According to LAK on r²SCAN geometries, Ge (Fd-3m) with C on 1.85% of the Ge sites (8.1×10²⁰ cm⁻³) (periodic array of neutral dopants, at the undoped r2SCAN lattice, no spin-orbit coupling, conduction band edge taken at L) (remark: not checked against measurements; the doped cell is a semimetal) has a conduction band energy at the Γ point with respect to the CBM in the pristine host of 0.032 eV, an undoped-host conduction valley offset from the CBM at 0.81 along Γ→X of 0.301 eV and a doping-induced change in the Δ-valley energy (k = 0.81 ΓX) relative to the conduction band edge of 0.200 eV.

According to TASK on r²SCAN geometries, Ge:Bi (Fd-3m, [Bi] = 2.0×10²⁰ cm⁻³, 0.463% of Ge sites) (periodic dopants in the neutral charge state, undoped r2SCAN lattice vectors, spin-orbit effects omitted, bottom of the conduction band taken at L) (remark: not checked against measurements) has a conduction band energy at the Γ point with respect to the CBM in the pristine host of -0.077 eV, a change in Γ-valley energy upon doping, measured from the conduction band edge of 0.005 eV, an undoped-host conduction valley offset from the CBM at 0.81 along Γ→X of 0.439 eV and a doping-induced change in the Δ-valley energy (k = 0.81 ΓX) relative to the conduction band edge of -0.011 eV.

According to LAK on r²SCAN geometries, Ge:B (Fd-3m, [B] = 8.1×10²⁰ cm⁻³, 1.85% of Ge sites) (periodic dopants in the neutral charge state, undoped r2SCAN lattice vectors, spin-orbit effects omitted, bottom of the conduction band taken at L) (remark: not checked against measurements) has a conduction band energy at the Γ point with respect to the CBM in the pristine host of 0.032 eV, a change in Γ-valley energy upon doping, measured from the conduction band edge of -0.014 eV, an undoped-host conduction valley offset from the CBM at 0.81 along Γ→X of 0.300 eV and a doping-induced change in the Δ-valley energy (k = 0.81 ΓX) relative to the conduction band edge of 0.011 eV.

According to LAK on r²SCAN geometries, Ge:Tl (Fd-3m, [Tl] = 3.4×10²⁰ cm⁻³, 0.781% of Ge sites) (periodic dopants in the neutral charge state, undoped r2SCAN lattice vectors, spin-orbit effects omitted, bottom of the conduction band taken at L) (remark: not checked against measurements) has a conduction band energy at the Γ point with respect to the CBM in the pristine host of 0.032 eV, a change in Γ-valley energy upon doping, measured from the conduction band edge of -0.005 eV, an undoped-host conduction valley offset from the CBM at 0.81 along Γ→X of 0.300 eV and a doping-induced change in the Δ-valley energy (k = 0.81 ΓX) relative to the conduction band edge of 0.002 eV.

According to r2SCAN, Ge (Fd-3m) with C on 3.12% of the Ge sites (1.4×10²¹ cm⁻³) (periodic array of neutral dopants, at the undoped r2SCAN lattice, no spin-orbit coupling, conduction band edge taken at L) (remark: not checked against measurements; the doped cell is a semimetal) has a conduction band energy at the Γ point with respect to the CBM in the pristine host of -0.061 eV, a change in Γ-valley energy upon doping, measured from the conduction band edge of -0.374 eV, an undoped-host conduction valley offset from the CBM at 0.81 along Γ→X of 0.346 eV and a doping-induced change in the Δ-valley energy (k = 0.81 ΓX) relative to the conduction band edge of 0.115 eV.

At the HSE06 on r²SCAN geometries level, Ge (Fd-3m) with Tl on 3.12% of the Ge sites (1.4×10²¹ cm⁻³) (periodic array of neutral dopants, at the undoped r2SCAN lattice, no spin-orbit coupling, conduction band edge taken at L) (remark: not checked against measurements) shows a conduction band energy at the Γ point with respect to the CBM in the pristine host of -0.047 eV, a change in Γ-valley energy upon doping, measured from the conduction band edge of -0.008 eV, an undoped-host conduction valley offset from the CBM at 0.81 along Γ→X of 0.323 eV and a doping-induced change in the Δ-valley energy (k = 0.81 ΓX) relative to the conduction band edge of -0.006 eV.

According to TASK on r²SCAN geometries, Ge:C (Fd-3m, [C] = 3.4×10²⁰ cm⁻³, 0.781% of Ge sites) (periodic dopants in the neutral charge state, undoped r2SCAN lattice vectors, spin-orbit effects omitted, bottom of the conduction band taken at L) (remark: not checked against measurements) has a conduction band energy at the Γ point with respect to the CBM in the pristine host of -0.077 eV, a change in Γ-valley energy upon doping, measured from the conduction band edge of -0.084 eV, an undoped-host conduction valley offset from the CBM at 0.81 along Γ→X of 0.439 eV and a doping-induced change in the Δ-valley energy (k = 0.81 ΓX) relative to the conduction band edge of -0.009 eV.

According to r2SCAN, Ge (Fd-3m) with Sb on 3.12% of the Ge sites (1.4×10²¹ cm⁻³) (periodic array of neutral dopants, at the undoped r2SCAN lattice, no spin-orbit coupling, conduction band edge taken at L) (remark: not checked against measurements) has a conduction band energy at the Γ point with respect to the CBM in the pristine host of -0.062 eV, a change in Γ-valley energy upon doping, measured from the conduction band edge of 0.033 eV, an undoped-host conduction valley offset from the CBM at 0.81 along Γ→X of 0.346 eV and a doping-induced change in the Δ-valley energy (k = 0.81 ΓX) relative to the conduction band edge of -0.034 eV.

According to LAK on r²SCAN geometries, Ge (Fd-3m) with P on 1.85% of the Ge sites (8.1×10²⁰ cm⁻³) (periodic array of neutral dopants, at the undoped r2SCAN lattice, no spin-orbit coupling, conduction band edge taken at L) (remark: not checked against measurements) has a conduction band energy at the Γ point with respect to the CBM in the pristine host of 0.032 eV, an undoped-host conduction valley offset from the CBM at 0.81 along Γ→X of 0.300 eV and a doping-induced change in the Δ-valley energy (k = 0.81 ΓX) relative to the conduction band edge of 0.059 eV.

According to TASK on r²SCAN geometries, Ge (Fd-3m) with Ga on 0.781% of the Ge sites (3.4×10²⁰ cm⁻³) (periodic array of neutral dopants, at the undoped r2SCAN lattice, no spin-orbit coupling, conduction band edge taken at L) (remark: not checked against measurements) has a conduction band energy at the Γ point with respect to the CBM in the pristine host of -0.077 eV, a change in Γ-valley energy upon doping, measured from the conduction band edge of 0.005 eV, an undoped-host conduction valley offset from the CBM at 0.81 along Γ→X of 0.439 eV and a doping-induced change in the Δ-valley energy (k = 0.81 ΓX) relative to the conduction band edge of -0.004 eV.

At the LAK on r²SCAN geometries level, Ge (Fd-3m) with In on 0.781% of the Ge sites (3.4×10²⁰ cm⁻³) (periodic array of neutral dopants, at the undoped r2SCAN lattice, no spin-orbit coupling, conduction band edge taken at L) (remark: not checked against measurements) shows a conduction band energy at the Γ point with respect to the CBM in the pristine host of 0.032 eV, a change in Γ-valley energy upon doping, measured from the conduction band edge of -0.003 eV, an undoped-host conduction valley offset from the CBM at 0.81 along Γ→X of 0.300 eV and a doping-induced change in the Δ-valley energy (k = 0.81 ΓX) relative to the conduction band edge of -0.001 eV.

According to LAK on r²SCAN geometries, Ge:N (Fd-3m, [N] = 6.8×10²⁰ cm⁻³, 1.56% of Ge sites) (periodic dopants in the neutral charge state, undoped r2SCAN lattice vectors, spin-orbit effects omitted, bottom of the conduction band taken at L) (remark: not checked against measurements) has a conduction band energy at the Γ point with respect to the CBM in the pristine host of 0.032 eV and an undoped-host conduction valley offset from the CBM at 0.81 along Γ→X of 0.301 eV.

According to LAK on r²SCAN geometries, Ge:Ga (Fd-3m, [Ga] = 2.0×10²⁰ cm⁻³, 0.463% of Ge sites) (periodic dopants in the neutral charge state, undoped r2SCAN lattice vectors, spin-orbit effects omitted, bottom of the conduction band taken at L) (remark: not checked against measurements) has a conduction band energy at the Γ point with respect to the CBM in the pristine host of 0.032 eV, a change in Γ-valley energy upon doping, measured from the conduction band edge of 0.005 eV, an undoped-host conduction valley offset from the CBM at 0.81 along Γ→X of 0.301 eV and a doping-induced change in the Δ-valley energy (k = 0.81 ΓX) relative to the conduction band edge of -0.003 eV.

At the HSE06 on r²SCAN geometries level, Ge:Sn (Fd-3m, [Sn] = 6.8×10²⁰ cm⁻³, 1.56% of Ge sites) (periodic dopants in the neutral charge state, undoped r2SCAN lattice vectors, spin-orbit effects omitted, bottom of the conduction band taken at L) (remark: not checked against measurements) shows a conduction band energy at the Γ point with respect to the CBM in the pristine host of -0.042 eV, a change in Γ-valley energy upon doping, measured from the conduction band edge of 0.015 eV, an undoped-host conduction valley offset from the CBM at 0.81 along Γ→X of 0.322 eV and a doping-induced change in the Δ-valley energy (k = 0.81 ΓX) relative to the conduction band edge of -0.019 eV.

At the TASK on r²SCAN geometries level, Ge:C (Fd-3m, [C] = 2.0×10²⁰ cm⁻³, 0.463% of Ge sites) (periodic dopants in the neutral charge state, undoped r2SCAN lattice vectors, spin-orbit effects omitted, bottom of the conduction band taken at L) (remark: not checked against measurements) shows a conduction band energy at the Γ point with respect to the CBM in the pristine host of -0.077 eV, a change in Γ-valley energy upon doping, measured from the conduction band edge of -0.145 eV, an undoped-host conduction valley offset from the CBM at 0.81 along Γ→X of 0.439 eV and a doping-induced change in the Δ-valley energy (k = 0.81 ΓX) relative to the conduction band edge of 0.030 eV.

At the TASK on r²SCAN geometries level, Ge (Fd-3m) with Si on 1.85% of the Ge sites (8.1×10²⁰ cm⁻³) (periodic array of neutral dopants, at the undoped r2SCAN lattice, no spin-orbit coupling, conduction band edge taken at L) (remark: not checked against measurements) shows a conduction band energy at the Γ point with respect to the CBM in the pristine host of -0.077 eV, a change in Γ-valley energy upon doping, measured from the conduction band edge of 0.022 eV, an undoped-host conduction valley offset from the CBM at 0.81 along Γ→X of 0.439 eV and a doping-induced change in the Δ-valley energy (k = 0.81 ΓX) relative to the conduction band edge of -0.028 eV.

At the r2SCAN level, Ge (Fd-3m) substitutionally doped with 1.4×10²¹ cm⁻³ Pb (3.12 at.%) (periodic dopants in the neutral charge state, undoped r2SCAN lattice vectors, spin-orbit effects omitted, bottom of the conduction band taken at L) (remark: not checked against measurements) shows a conduction band energy at the Γ point with respect to the CBM in the pristine host of -0.062 eV, a change in Γ-valley energy upon doping, measured from the conduction band edge of 0.011 eV, an undoped-host conduction valley offset from the CBM at 0.81 along Γ→X of 0.346 eV and a doping-induced change in the Δ-valley energy (k = 0.81 ΓX) relative to the conduction band edge of -0.005 eV.

At the HSE06 on r²SCAN geometries level, Ge (Fd-3m) with Ga on 1.56% of the Ge sites (6.8×10²⁰ cm⁻³) (periodic array of neutral dopants, at the undoped r2SCAN lattice, no spin-orbit coupling, conduction band edge taken at L) (remark: not checked against measurements) shows a conduction band energy at the Γ point with respect to the CBM in the pristine host of -0.043 eV, a change in Γ-valley energy upon doping, measured from the conduction band edge of 0.020 eV, an undoped-host conduction valley offset from the CBM at 0.81 along Γ→X of 0.323 eV and a doping-induced change in the Δ-valley energy (k = 0.81 ΓX) relative to the conduction band edge of -0.010 eV.

According to HSE06 on r²SCAN geometries, Ge:Sb (Fd-3m, [Sb] = 6.8×10²⁰ cm⁻³, 1.56% of Ge sites) (periodic dopants in the neutral charge state, undoped r2SCAN lattice vectors, spin-orbit effects omitted, bottom of the conduction band taken at L) (remark: not checked against measurements) has a conduction band energy at the Γ point with respect to the CBM in the pristine host of -0.042 eV, a change in Γ-valley energy upon doping, measured from the conduction band edge of 0.029 eV, an undoped-host conduction valley offset from the CBM at 0.81 along Γ→X of 0.322 eV and a doping-induced change in the Δ-valley energy (k = 0.81 ΓX) relative to the conduction band edge of -0.003 eV.

According to r2SCAN, Ge (Fd-3m) with C on 1.56% of the Ge sites (6.8×10²⁰ cm⁻³) (periodic array of neutral dopants, at the undoped r2SCAN lattice, no spin-orbit coupling, conduction band edge taken at L) (remark: not checked against measurements; the doped cell is a semimetal) has a conduction band energy at the Γ point with respect to the CBM in the pristine host of -0.061 eV, an undoped-host conduction valley offset from the CBM at 0.81 along Γ→X of 0.346 eV and a doping-induced change in the Δ-valley energy (k = 0.81 ΓX) relative to the conduction band edge of 0.033 eV.

According to r2SCAN, Ge (Fd-3m) substitutionally doped with 1.4×10²¹ cm⁻³ Al (3.12 at.%) (periodic dopants in the neutral charge state, undoped r2SCAN lattice vectors, spin-orbit effects omitted, bottom of the conduction band taken at L) (remark: not checked against measurements) has a conduction band energy at the Γ point with respect to the CBM in the pristine host of -0.062 eV, a change in Γ-valley energy upon doping, measured from the conduction band edge of 0.053 eV, an undoped-host conduction valley offset from the CBM at 0.81 along Γ→X of 0.346 eV and a doping-induced change in the Δ-valley energy (k = 0.81 ΓX) relative to the conduction band edge of -0.053 eV.

According to TASK on r²SCAN geometries, Ge (Fd-3m) substitutionally doped with 1.4×10²¹ cm⁻³ Ga (3.12 at.%) (periodic dopants in the neutral charge state, undoped r2SCAN lattice vectors, spin-orbit effects omitted, bottom of the conduction band taken at L) (remark: not checked against measurements) has a conduction band energy at the Γ point with respect to the CBM in the pristine host of -0.077 eV, a change in Γ-valley energy upon doping, measured from the conduction band edge of 0.026 eV, an undoped-host conduction valley offset from the CBM at 0.81 along Γ→X of 0.439 eV and a doping-induced change in the Δ-valley energy (k = 0.81 ΓX) relative to the conduction band edge of -0.033 eV.